Calculated properties

Au substituting for Bi in SrBi2O6 [No. 162] (1 in 6) was studied in LDA (remark: doubtful: it includes the strain energy of another functional's geometry), where its substitution energy equals 3.79 eV. Within HSE06, the (10-10) surface plane of La6RuSn2 [No. 189] (14.5 Å film) is found to have a workfunction of 2.38 eV. An ultrathin sheet of ZrSn2S4Se2 [No. 12] (2 layers) was studied in HISS, where its VBM depth below vacuum equals 7.17 eV. Within PBEsol, Rh4Co4Hg4AlGa3 [No. 215] is found to have a calculated electronic band gap of 0.00 eV. ZrTaC2 [P4/nmm] was studied in HLE17, where its density of states within about 0.2 eV of the Fermi energy equals 0.273 states/eV per atom. Ge substituting for As in La2Ir4AsP3 [No. 115] (1 in 4) was studied in vdW-DF3-opt1, where its density of states within about 0.4 eV of the Fermi energy equals 0.494 states/eV per atom. Hf substituting for In (7-fold site) in Pd3In7 [Im-3m] (1 in 28) was studied in LDA, where its density of states within about 0.4 eV of the Fermi energy equals 0.271 states/eV per atom. Sn substituting for Mg in Mg2LaPt2 [No. 10] (1 in 12) was studied in optPBE-vdW (remark: doubtful: it includes the strain energy of another functional's geometry), where its substitution energy equals 0.18 eV. Within PBEsol, Al6PAs5 [C2] is found to have a harmonic mean of the directional hole effective masses of 0.251 m₀, a Hill shear modulus of 40.52 GPa, a modulus of elasticity (Hill average) of 102.9 GPa, a polycrystalline Poisson's ratio ν (Hill average) of 0.270 and a hardness (Vickers, empirical estimate) of 6.118 GPa. The (001) surface of Ca2MnN3 [P-1] (5.8 Å film) was studied in PBEsol+DMFT, where its largest local d moment surviving at long times in the paramagnet equals 0.834 μ_B and its maximum instantaneous local moment of a d shell equals 1.919 μ_B. The (100) surface plane of NaAgIn2Te4 [No. 121] (16.0 Å film) was studied in r2SCAN+rVV10, where its electron affinity χ equals 4.36 eV. Within r2SCAN, a neutral Mn interstitial in Mn [No. 194] (36-atom cell) is found to have a density of states within about 0.4 eV of the Fermi energy of 1.179 states/eV per atom. Within HSE06, the (001) surface plane of Co2Pt2Ni5 [No. 12] (10.8 Å film) is found to have a density of states within about 0.2 eV of the Fermi energy of 0.249 states/eV per atom, a spin polarization near the Fermi level of -24.86 % and a maximum atom-resolved spin moment of 2.377 μ_B. Ni substituting for Mg (site 2 of 2) in Mg2SiO4 [No. 164] (1 in 12) was studied in r2SCAN+rVV10, where its total spin magnetic moment of the cell equals 2 μ_B and its maximum atom-resolved spin moment equals 1.666 μ_B. AgSn4Se5 [No. 87] was studied in BLYP, where its density of states within about 0.2 eV of the Fermi energy equals 0.340 states/eV per atom. Within HSE06, the (110) surface plane of Sc2CoGa [No. 225] (6.8 Å film) (remark: not the ground state; doubtful: it includes the strain energy of another functional's geometry) is found to have a surface energy per unit area of 1.64 J m-2. A neutral Pd-on-Sn antisite in PdSn2 [Fm-3m] (24-atom cell) was studied in r2SCAN+D3(BJ) (remark: doubtful), where its density of states within about 0.4 eV of the Fermi energy equals 0.409 states/eV per atom. Within WC, SrLaPSe [No. 160] is found to have a calculated maximum gap around the Fermi energy of 0.922 eV and a calculated energy separation between the highest filled and lowest empty states of 0.922 eV. Pt5TlAs [No. 123] was studied in vdW-DF-C09, where its density of states within about 0.4 eV of the Fermi energy equals 0.256 states/eV per atom. Li2YLuS4 [No. 119] was studied in MS0, where its harmonic mean of the directional hole effective masses equals 0.613 m₀ and its energy of mixing ΔE_mix (reference states: LiLuS2 and LiYS2, both in space group I41/amd) equals 2.904 meV/atom. Neutral Co on the Ir site (next to 2 Co and 10 Ir) in Ir8Co [No. 139] (27-atom cell) was studied in r2SCAN, where its average outward movement of the atoms coordinating the defect site equals -0.017 Å and its maximum change in position of a host atom equals 0.025 Å. The (100) surface plane of Au5Ag4 [No. 139] (17.3 Å film) was studied in r2SCAN, where its average distance from each atom to its closest neighbor equals 2.855 Å, its vertical distance between the film's topmost and bottommost nuclei equals 16.01 Å and its minimum interatomic distance equals 2.803 Å. Br substituting for S (site 5 of 5) in Cd4Zn4S5Te3 [No. 156] (1 in 15) was studied in HSE06 (remark: doubtful: it includes the strain energy of another functional's geometry), where its substitution energy equals 0.88 eV. Within PET-OMat-S (machine-learned potential), KMgSbBr2Cl4 [No. 5] is found to have a formation enthalpy of -1.54 eV/atom.